DFT results

At the r2SCAN's bands fitted to HSE06's (with spin-orbit coupling) level, HgIn4P4S (space group R3m) shows an input bandgap (HSE06+SOC) of 1.16 eV.